Computed values

Compound, Space group, System, Method, Remark, Result, measured
Na2RuBr6, R-3, -, HISS, -, maximum site-projected spin moment 1.819 μ_B, -
alpha-O, C2/m, at 1.5 GPa, r2SCAN meta-GGA, -, maximum site-projected spin moment 0.830 μ_B, -
NiRhF6, R-3, "+2.4% biaxial strain in the (0001) plane, other dimensions held", HSE06 hybrid DFT, -, maximum site-projected spin moment 1.793 μ_B, -
MnTiF6, P-1, -, HISS, -, maximum site-projected spin moment 4.493 μ_B, -
CsLiMnTe2, I-4m2, +1.6% biaxial strain in the (001) plane, PBEsol+U, not the ground state, maximum site-projected spin moment 4.540 μ_B, -
MoTlOCl4, C2, -, M05-2X, -, maximum site-projected spin moment 0.908 μ_B, -
Mn2SnS4, Cmmm, "[010], [100] shear strain component = +1.5%", AM05, -, maximum site-projected spin moment 4.184 μ_B, -
Ba2OsBiO6, R-3, -, rev-vdW-DF2+SOC, not the ground state, maximum site-projected spin moment 1.723 μ_B; maximum absolute local orbital moment 0.151 μ_B, -
AgCuF6, P312, "[11-20], [1-100] shear strain component = +2.4%", LDA+U, "doubtful: a missing or small moment may come from starting with too little spin, or none", maximum site-projected spin moment 0.000 μ_B; ΔE vs. the undeformed cell 0.425 meV/atom; τ 0.506 GPa, -
FeCuC5N6O, I4mm, +2.4% biaxial strain in the (001) plane, DSH, -, maximum site-projected spin moment 1.129 μ_B, -
Rb2MnCl4Br2, I4/mmm, -, BLYP, -, maximum site-projected spin moment 2.940 μ_B, -
AuCrS2, R-3m, -2% isotropic strain within the (10-10) plane, r2SCAN50, -, maximum site-projected spin moment 3.010 μ_B; ΔE vs. the undeformed cell 12.65 meV/atom; mean in-plane normal stress in the tension-positive convention -5.297 GPa, -
La2CrMoO8, C2, +1% uniaxial strain along [001], HSE06 hybrid DFT, -, maximum site-projected spin moment 1.665 μ_B, -
MoVSe2Te2, P3m1, -, HSE03, -, maximum site-projected spin moment 1.319 μ_B, -
rutile MoO2, -, -, r2SCAN meta-GGA, "doubtful: differences from other cells or methods may come from unequal k-meshes, smearings or other settings", maximum site-projected spin moment 1.364 μ_B, -
CaMnCl6, C2, -, DD-r2SCANH, -, maximum site-projected spin moment 3.426 μ_B, -
NbMoSeTe3, P3m1, "+3% biaxial strain in (0001), no Poisson relaxation", N12-SX, -, maximum site-projected spin moment 0.388 μ_B, -
Cs2KMoBrF5, I4mm, +3% biaxial strain in the (001) plane, HSE06 hybrid DFT, -, maximum site-projected spin moment 1.974 μ_B; ΔE vs. the undeformed cell 4.652 meV/atom; mean in-plane normal stress in the tension-positive convention 0.988 GPa, -
MnIn2S2Se2, P1, -, M08-HX, -, maximum site-projected spin moment 4.505 μ_B, -
Ba3Mn2O8, R-3m, -, PBEsol+U, -, maximum site-projected spin moment 1.848 μ_B, -
Cd3Mn2SeTe4, I-4m2, -, CAM-B3LYP, not the ground state, maximum site-projected spin moment 4.630 μ_B, -
CsNdO2, R-3m, -, DFT (PBEsol), -, maximum site-projected spin moment 2.885 μ_B, -
VS, Cm, on the lattice of NbS, HSE06 hybrid DFT, -, maximum site-projected spin moment 2.116 μ_B, -
NiSnF6, R-3, at 2.5 gigapascals, HSEsol, -, maximum site-projected spin moment 1.796 μ_B, -
MnZn2CoSe4, P-42m, +1.5% uniaxial strain along [001], HSE06 hybrid DFT, -, maximum site-projected spin moment 4.417 μ_B; ΔE vs. the undeformed cell 0.778 meV/atom; σ_uniaxial (tensile > 0) 0.682 GPa, -
Ra2LaRuO6, Fm-3m, -, r2SCAN meta-GGA, not the ground state; doubtful: two programs disagree under PBEsol, maximum site-projected spin moment 1.813 μ_B, -
ilmenite-type MnNiO3, R-3, -2% isotropic strain within the (0001) plane, DFT (PBEsol), -, maximum site-projected spin moment 2.204 μ_B; ΔE vs. the undeformed cell 8.900 meV/atom; mean in-plane normal stress in the tension-positive convention -8.019 GPa, "unstrained MnNiO3 (R-3): ordered moment 2.2 μB (for Mn, neutron diffraction)"
CrAlS3, Cmc21, -, HSE06 hybrid DFT, -, maximum site-projected spin moment 2.975 μ_B, -
BaMnZnF6, P312, -, PBEsol+U, -, maximum site-projected spin moment 4.665 μ_B, -
TiMn2O6, P-31m, -, HSE06 hybrid DFT, not the ground state, maximum site-projected spin moment 2.689 μ_B, -
Sr2MnSnO6, I4/m, -, r2SCAN meta-GGA, -, maximum site-projected spin moment 2.624 μ_B, -
HfVSi2O7, C2, at 4.5 gigapascals, r2SCAN meta-GGA, -, maximum site-projected spin moment 2.378 μ_B, -